AlN, doped with 10^16.5 cm⁻³ Mg, grown at 1400 °C with anion share 1 by VASP (PBEsol with hybrid band edges) -> acceptor energy level 1.22 eV
CuGaSe2 with Mg and Cl doping levels of 10^19 and 10^18.8 cm⁻³ (growth conditions: 400 °C, anion share 1, copper share 0.1) by VASP (PBEsol with hybrid band edges) -> acceptor energy level 0.0408 eV, log10(compensating charge concentration [cm^-3]) 20.51, chemical potential excess over saturation 0.653 eV
Ga2O3 doped to 10^15.5 cm⁻³ with magnesium, grown at 750 °C in 10^0 bar of hydrogen with the anion chemical potential a fraction 1 of the way from the anion-poor to the anion-rich limit, and subsequently annealed at 750 °C by our DFT code (r2SCAN) (remark: hydrogen from H2 or its compound with the anion, whichever gives it the lower chemical potential) -> acceptor energy level 0.385 eV
Li-doped SnSe (10^20.3 cm⁻³) grown at 700 °C with an anion share of 1 by HSE (33% exact exchange) -> acceptor energy level 0.00219 eV
GaN, doped with 10^17.9 cm⁻³ Mg and 10^18.5 cm⁻³ O, grown at 1000 °C with anion share 1 and 10^0 bar of hydrogen, annealed at 850 °C by VASP (PBEsol with hybrid band edges) (remark: hydrogen from H2 or its compound with the anion, whichever gives it the lower chemical potential) -> acceptor energy level 0.529 eV
gallium-doped germanium with a dopant concentration of 10^19.91 cm⁻³, grown at 760 °C under a hydrogen partial pressure of 10^−1 bar and subsequently annealed at 300 °C by HSE (25% exact exchange in Si, 33% in Ge) -> acceptor energy level 0.00983 eV
CuI with 33% CuBr, doped with 10^16.5 cm⁻³ Li, grown at 350 °C with anion share 1 by HSE (33% exact exchange) with PBEsol spin-orbit shift -> acceptor energy level 0.179 eV
GaSb with 40% AlSb, doped with 10^19.65 cm⁻³ Be, grown at 700 °C with anion share 0.5 by HSE (33% exact exchange) with PBEsol spin-orbit shift -> acceptor energy level 0.0184 eV
GaSb, doped with 10^20.37 cm⁻³ Zn, grown at 700 °C with anion share 0.6 and 10^−1 bar of hydrogen, annealed at 400 °C by HSE (33% exact exchange) with PBEsol spin-orbit shift -> acceptor energy level 0.0106 eV
ZnO doped to 10^15.3 cm⁻³ with lithium, grown at 950 °C in 10^0 bar of hydrogen with the anion chemical potential a fraction 1 of the way from the anion-poor to the anion-rich limit, and subsequently annealed at 950 °C by HSE (33% exact exchange) with charged-cell correction (remark: hydrogen from H2 or its compound with the anion, whichever gives it the lower chemical potential) -> acceptor energy level 0.499 eV
(Li, F)-codoped Cu2O (10^17.41 and 10^19.2 cm⁻³, respectively) grown at 1100 °C with anion share 1 under a hydrogen partial pressure of 10^0 bar and post-annealed at 490 °C by VASP (PBEsol with hybrid band edges) (remark: hydrogen from H2 or its compound with the anion, whichever gives it the lower chemical potential) -> acceptor energy level 0.145 eV
Si, doped with 10^20.4 cm⁻³ Ga, grown at 900 °C by HSE (25% exact exchange in Si, 33% in Ge) -> acceptor energy level 0.0513 eV
InAs with 47% GaAs, doped with 10^18.7 cm⁻³ Zn, grown at 900 °C with anion share 0.6 and 10^−1 bar of hydrogen, annealed at 400 °C by HSE (33% exact exchange) with PBEsol spin-orbit shift -> acceptor energy level 0.0198 eV
zinc-doped GaAs containing 45 mol% AlAs, with a dopant concentration of 10^18.6 cm⁻³, after growth in 10^−3 bar of hydrogen at 520 °C and anion share 0.5 followed by annealing at 350 °C by HSE (33% exact exchange) with Kumagai-Oba correction -> acceptor energy level 0.0602 eV
GaSe, doped with 10^18.2 cm⁻³ Cd, grown at 900 °C with anion share 1 by HSE06 defect energies -> acceptor energy level 0.256 eV
WSe2 doped to 10^19.7 cm⁻³ with arsenic, grown at 1100 °C in 10^−3.5 bar of hydrogen with the anion chemical potential a fraction 0.15 of the way from the anion-poor to the anion-rich limit, and subsequently annealed at 425 °C by HSE06 with charged-cell correction -> acceptor energy level 0.158 eV